{"formula": "Nb15 V1", "sg": "Cmmm, #65", "case": "+4.5% [001]/[100] shear strain", "xc": "r2SCAN", "remark": "doubtful", "strain energy [meV atom⁻¹]": 2.068}